First-principles data

Q: What does HSE06-D3(BJ)//r2SCAN+rVV10 give for an inhibitor layer of 1,3-dimethylimidazol-2-ylidene (bound by IMe + H* → C5H9N2*) on a-SiO2 (4.1 OH/nm²) (cell footprint 1.45 nm²) (remark: r2SCAN+rVV10 missed its lab check on layers' densities and losses; one more molecule would fit; one patch of a glass that a learned potential made; the slab has a lower form)?
A: The mean reaction energy of the molecules added between 0 and 0.7 per nm² is -2.26 eV and the mean reaction energy of the molecules added between 0.7 and 1.4 per nm² is -1.51 eV.

Task: estimate the r2SCAN result for an O atom (bonded to 2 Ga and 1 Zn; 3.84 Å from the defect) at an O vacancy (charge +2; the missing O was bonded to 4 Zn; nearest metals Zn at 2.2 Å, Zn at 2.6 Å, Zn at 3.0 Å, Ga at 3.1 Å and Zn at 3.2 Å) in amorphous Ga-Zn oxide (Ga:Zn = 1:2) (remark: not checked against measurements; a learned potential made the glass; without the cell's charged background, about 0.2 eV higher per unit of positive charge; with the core hole its sign may differ).
Answer: O 1s binding energy shift without final-state effects, relative to the O average in the defect-free film 0.03 eV and ΔEB(O 1s, initial state) with respect to the same site in the defect-free cell -0.01 eV

Task: estimate the PBE0-D3(BJ)/SMD//B3LYP-D4 result for the NH3-mediated hydrolysis of the Si–F bond on halogen-etched silicon in aqueous media (cluster model: Si(SiH3)3–F) (3 extra explicit H2O, [etchant] = 1 M, associative pathway) (remark: this method missed its lab check).
Answer: Gibbs energy of activation at 25 °C taken as the largest increase from the reactants or any preceding minimum 35.3 kJ mol⁻¹ and log10 k (Eyring, per bond, k in s⁻¹, 25 °C, 1 M etchant) 6.6

Task: estimate the HSE06 result for wurtzite AlN alloyed with Zn and Sn at 4.17% and 4.17% of the cation sites, respectively (fully relaxed, single Al44Zn2Sn2N48 SQS) (remark: the same calculation in r2SCAN+rVV10 missed its lab check).
Answer: high-frequency dielectric constant perpendicular to the c axis 4.27 and out-of-plane optical dielectric constant (parallel to c) 4.46